{"compound": "RbCeHgO3", "space_group": "C2/m", "method": "DFT (r2SCAN)", "formation enthalpy [eV per atom]": -2.20}
{"compound": "SrGaSn₅", "space_group": "R3̄m", "method": "DFT (r2SCAN)", "formation enthalpy [eV per atom]": -0.22}
{"compound": "ScNb₃O₆", "space_group": "P6̄2m", "method": "DFT (r2SCAN)", "formation enthalpy [eV per atom]": -2.93}
{"compound": "FeNi2Au", "space_group": "Cmcm", "method": "DFT (r2SCAN)", "formation enthalpy [eV per atom]": -0.07}
{"compound": "TiW3Si2", "space_group": "F222", "method": "DFT (r2SCAN)", "formation enthalpy [eV per atom]": -0.34}
{"compound": "Cu₂MgSnS₄", "space_group": "Pm", "method": "r²SCAN+rVV10", "formation enthalpy [eV per atom]": -0.68}
{"compound": "Ni₃GeS₅", "space_group": "P2₁", "method": "r²SCAN+rVV10", "formation enthalpy [eV per atom]": -0.42}
{"compound": "Ag₂CoGe₂Te₅", "space_group": "Pca2₁", "method": "r²SCAN+rVV10", "formation enthalpy [eV per atom]": -0.05}
{"compound": "FeB", "space_group": "I4₁/amd", "method": "DFT (r2SCAN)", "formation enthalpy [eV per atom]": -0.26, "lab value": "FeB (Pnma): formation enthalpy -71.13 kJ/mol, or -0.3686 eV/atom (298 K)"}
{"compound": "Hf₈MnB₁₈", "space_group": "R3̄m", "method": "DFT (r2SCAN)", "formation enthalpy [eV per atom]": -0.96}
{"compound": "Sr8YV3O16", "space_group": "P4/m", "method": "r²SCAN+U", "formation enthalpy [eV per atom]": -3.06}
{"compound": "Ga₄Sb₂O₉", "space_group": "Pbam", "method": "DFT (r2SCAN)", "formation enthalpy [eV per atom]": -1.86}
{"compound": "V2SiO4", "space_group": "Pnma", "method": "r²SCAN+U", "formation enthalpy [eV per atom]": -2.58}
{"compound": "HfCu₂₃Al₈", "space_group": "Fm3̄m", "method": "DFT (r2SCAN)", "formation enthalpy [eV per atom]": -0.15}
{"compound": "ordered In₁.₅Al₀.₅O₃", "space_group": "R3̄", "system": "no spin", "method": "r²SCAN+U", "formation enthalpy [eV per atom]": -2.28}
{"compound": "LiCa2CuNi6O16", "space_group": "P1", "method": "r²SCAN+U", "formation enthalpy [eV per atom]": -1.23}